First-principles data

Hf5Mn4Co [P4/mmm] was studied in DFT-r2SCAN, where its Hf–Mn nearest-neighbor distance equals 2.70 angstrom and its Hf–Co nearest-neighbor distance equals 2.74 angstrom.
Na1 Nd1 S1 Se1 [R3m, rhombohedral] was studied in r²SCAN+rVV10, where its Nd–S nearest-neighbor distance equals 2.85 angstrom, its Nd–Se nearest-neighbor distance equals 2.95 angstrom and its Na–S nearest-neighbor distance equals 2.97 angstrom.
Bi2 Te6 Tl3 Y1 [C2/m, monoclinic] was studied in r²SCAN+rVV10, where its Y–Te nearest-neighbor distance equals 3.10 angstrom, its Bi–Te nearest-neighbor distance equals 3.14 angstrom and its Tl–Te nearest-neighbor distance equals 3.39 angstrom.
Ac1 K2 Np1 O6 [P21/c, monoclinic] was studied in DFT-r2SCAN, where its Np–O nearest-neighbor distance equals 2.02 angstrom, its Ac–O nearest-neighbor distance equals 2.47 angstrom and its K–O nearest-neighbor distance equals 2.78 angstrom.
In12 La3 Ti1 [P4/mmm, tetragonal] was studied in DFT-r2SCAN, where its minimum In–In interatomic distance equals 3.10 angstrom, its Ti–In nearest-neighbor distance equals 3.10 angstrom and its La–In nearest-neighbor distance equals 3.32 angstrom.
Ga1 Mg2 Pt9 [P4/mmm, tetragonal] was studied in DFT-r2SCAN, where its Pt–Ga nearest-neighbor distance equals 2.76 angstrom, its minimum Pt–Pt interatomic distance equals 2.76 angstrom and its Mg–Pt nearest-neighbor distance equals 2.77 angstrom.
Mg3 Sc5 [P4/mmm, tetragonal] was studied in DFT-r2SCAN, where its Sc–Mg nearest-neighbor distance equals 3.19 angstrom and its minimum Sc–Sc interatomic distance equals 3.21 angstrom.
Within r²SCAN+rVV10, C10H4CuN5O2 [P-1, triclinic] is found to have a N–H nearest-neighbor distance of 1.03 angstrom, a C–H nearest-neighbor distance of 1.09 angstrom, a C–N nearest-neighbor distance of 1.15 angstrom, a C–O nearest-neighbor distance of 1.21 angstrom, a minimum C–C interatomic distance of 1.39 angstrom and a Cu–N nearest-neighbor distance of 1.92 angstrom.
Ba2BiAlO6 [Fm-3m] was studied in DFT-r2SCAN, where its Al–O nearest-neighbor distance equals 1.95 angstrom, its Bi–O nearest-neighbor distance equals 2.11 angstrom and its Ba–O nearest-neighbor distance equals 2.87 angstrom.
Within DFT-r2SCAN, Mn3SnC [Pm-3m] is found to have a Mn–C nearest-neighbor distance of 2.05 angstrom and a Mn–Sn nearest-neighbor distance of 2.89 angstrom.
Within DFT-r2SCAN, Br2 F3 Pu2 [C2/m, monoclinic] is found to have a Pu–F nearest-neighbor distance of 2.41 angstrom and a Pu–Br nearest-neighbor distance of 3.06 angstrom.
F6 Ge1 K1 [R-3m, rhombohedral] was studied in DFT-r2SCAN, where its Ge–F nearest-neighbor distance equals 1.80 angstrom and its K–F nearest-neighbor distance equals 2.76 angstrom.
Ag2Ni2TeO6 [C2/m] was studied in r²SCAN+U, where its Te–O nearest-neighbor distance equals 1.95 angstrom, its Ni–O nearest-neighbor distance equals 2.07 angstrom and its Ag–O nearest-neighbor distance equals 2.41 angstrom.
Ba1 Pd2 Zn3 [Cmcm, orthorhombic] was studied in DFT-r2SCAN, where its Pd–Zn nearest-neighbor distance equals 2.56 angstrom, its minimum Zn–Zn interatomic distance equals 2.58 angstrom and its Ba–Zn nearest-neighbor distance equals 3.32 angstrom.
Br2 Cd1 S3 Sb2 [C2/m, monoclinic] was studied in r²SCAN+rVV10, where its Sb–S nearest-neighbor distance equals 2.46 angstrom, its Cd–S nearest-neighbor distance equals 2.61 angstrom and its Cd–Br nearest-neighbor distance equals 2.71 angstrom.
Within r²SCAN+rVV10, C14H20N2O3 [C2, monoclinic] is found to have a H–O nearest-neighbor distance of 0.99 angstrom, a H–N nearest-neighbor distance of 1.02 angstrom, a C–H nearest-neighbor distance of 1.08 angstrom, a C–O nearest-neighbor distance of 1.23 angstrom and a minimum C–C interatomic distance of 1.39 angstrom.